{"formula": "Bi₂Ti₂O₇", "sg": "Ima2", "xc": "HSE06", "theoretical least direct gap [eV]": 3.97, "theoretical band gap with spin-orbit coupling [eV]": 3.42, "experimental value": "Bi2Ti2O7 (Fd-3m): band gap = 3.0 eV; Bi2Ti2O7 (pyrochlore, Fd-3m): band gap = 2.8 eV (approximate)"}
{"formula": "BeAl2SiO6", "sg": "P21/c", "xc": "r2SCAN+rVV10", "shear modulus [GPa]": 142, "Young's modulus [GPa]": 351}